According to DFT-PBEsol, CdCu2SiS4 (Pmn21) (+0.75% uniaxial strain along [010]) (remark: without LO-TO splitting) has an ω_max(Γ) of 510 1/cm.